With r²SCAN+rVV10, we obtain for the reaction O-H* + Co(EtCp)2 → O-Co(EtCp)* + EtCpH (first ligand exchange) on α-cristobalite SiO2(101) with 4.9 single silanols per nm² (1.63 nm² cell) (remark: its electronic state is in doubt) a zero-point vibrational contribution to the energy of reaction, from isolated reactants to isolated products of -0.01 eV.